Calculated properties

An O atom (neighbours Zn at 1.89 Å (which has 4 O), Zn at 1.94 Å (3 O), In at 2.05 Å (4 O), Zn at 2.33 Å (5 O); 3.89 Å from the defect) at an O vacancy holding one H (charge -1; as H on metal; the missing O was bonded to 1 In and 3 Zn; nearest metals In at 1.4 Å, Zn at 2.2 Å, Zn at 2.4 Å, Zn at 3.0 Å and In at 3.2 Å) in amorphous InGaZnO4 was studied in r²SCAN (remark: not checked against measurements; a learned potential made the glass; metals trap two of the electrons, and in HSE06 such forms are almost never as stable as charge +1; includes a lasting rearrangement of the glass; without the cell's charged background, about 0.2 eV higher per unit of positive charge; with the core hole its sign may differ), where its initial-state O 1s core-level binding energy shift relative to the O average in the defect-free film equals -0.67 eV and its initial-state contribution to the O 1s binding energy shift, referenced to the same atom with no defect present equals -0.78 eV.